First-principles data

bare Ru(0001) versus methylated amorphous SiO2 (a model of SiOCH), with 2.8 Si-CH3 and 1.4 OH per nm², initial uptake of RuO4 after the inhibitor butylphosphonic acid (100 Pa; a full layer wherever it stays), precursor at 10 Pa by transition-state theory on optB88-vdW//r²SCAN+rVV10 (no better than guessing on published processes) (remark: r2SCAN+rVV10 missed its lab check on sticking probabilities; first steps on ideal surfaces, not a film's selectivity; one patch of a glass that a learned potential made; the limits are for a further step that takes 1 s or no time; the slab may have a lower form; this approach missed its lab check on selectivity; uptake on Ru(0001) may be too low; uptake on SiOCH may be too low) -> lower limit of log_10[R_uptake(Ru(0001))/R_uptake(SiOCH)] at 150 °C 1.8, log10(uptake rate on Ru(0001) / uptake rate on SiOCH) at 150 °C, upper limit 9.5